Co3ScSi2 (space group #191)
functional: r²SCAN
formation energy per atom: -0.6 eV/atom

Ti6NiN4 (space group #139)
functional: r²SCAN
formation energy per atom: -1.5 eV/atom